TiTaPt₂Al₄ (space group Pmm2) by HSEsol → mean density of states in a window of roughly ±0.4 eV centred on EF 0.464 states/eV per atom
SrLa3Rh8 (space group R3m) by r2SCAN+SOC → mean density of states in a window of roughly ±0.4 eV centred on EF 0.769 states/eV per atom
In₄Ga₃As₂Sb₅ (space group P1) by DFT (PBEsol) → mean density of states in a window of roughly ±0.4 eV centred on EF 0.515 states/eV per atom
Mg₃Lu₃Ir₂Au (space group P6̄2m) by DFT (r2SCAN) → mean density of states in a window of roughly ±0.4 eV centred on EF 0.524 states/eV per atom
B2 RhAl by DFT (r2SCAN) → mean density of states in a window of roughly ±0.4 eV centred on EF 0.302 states/eV per atom
TaRu₃IrCo₃ (space group P4̄m2), neutral V_Ir, calculated in a cell of 32 atoms by DFT (LDA) → mean density of states in a window of roughly ±0.4 eV centred on EF 1.305 states/eV per atom
TiCuAl (space group Amm2), neutral V_Ti (next to 5 Al, 7 Cu and 4 Ti), calculated in a cell of 36 atoms by hybrid DFT (HSE06) → mean density of states in a window of roughly ±0.4 eV centred on EF 0.385 states/eV per atom, spin polarisation near the Fermi level -1.85 %, total spin moment per cell 15.1 μB, maximum atom-resolved spin moment 1.294 μB
CrTa₂NbC₄ (space group R3m), W_Nb, 1 in every 4 substituted by DFT (r2SCAN) → mean density of states in a window of roughly ±0.4 eV centred on EF 0.315 states/eV per atom, spin polarisation near the Fermi level 1.51 %, total spin moment per cell 8.464 μB, maximum atom-resolved spin moment 2.311 μB
NiCu₂Zn₃ (space group P3̄m1), neutral V_Zn (next to 5 Cu and 3 Ni), calculated in a cell of 36 atoms by hybrid DFT (HSE06) → mean density of states in a window of roughly ±0.4 eV centred on EF 0.283 states/eV per atom
Y₅Ir₂Sb (space group I4/mcm), La_Y (3-fold site), La doping level: 5% by hybrid DFT (HSE06) → mean density of states in a window of roughly ±0.4 eV centred on EF 0.668 states/eV per atom
Hf₂CSb (space group P6₃/mmc) by DFT (PBEsol) → mean density of states in a window of roughly ±0.4 eV centred on EF 0.417 states/eV per atom
Hf₃ZrRu₄ (space group Pmmm), neutral V_Ru (next to 8 Hf), calculated in a cell of 32 atoms by r2SCAN+D3(BJ) → mean density of states in a window of roughly ±0.4 eV centred on EF 0.278 states/eV per atom
Sc₃Ni₇P₄ (space group C2/m) by DFT (r2SCAN) → mean density of states in a window of roughly ±0.4 eV centred on EF 0.579 states/eV per atom
SrZn₄Ge₃ (space group P4/mmm), neutral V_Ge (5-fold site), calculated in a cell of 32 atoms by r2SCAN+SOC → mean density of states in a window of roughly ±0.4 eV centred on EF 0.217 states/eV per atom
Sr₂Pd₂Au₂As₂BiSb (space group Imma) by r2SCAN+SOC → mean density of states in a window of roughly ±0.4 eV centred on EF 0.405 states/eV per atom
Mg3Cu2Zn2P4 (space group P-3m1), As substituting for P (3-fold site), 1 in 12 by DFT (PBEsol) → mean density of states in a window of roughly ±0.4 eV centred on EF 0.082 states/eV per atom